{"formula": "CrLaLi3N3", "sg": "R-3", "xc": "DFT-r2SCAN", "magnetic moment [μ_B/atom]": 0.00}
{"formula": "Rb4O2Br2", "sg": "I4/mmm", "xc": "r²SCAN+rVV10", "magnetic moment [μ_B/atom]": 0.00}